DFT results

We ran DFT (r2SCAN) on the (411) surface of Cu3Ir4O12 [Im-3] and found that its surface energy is 1.4 J/m^2.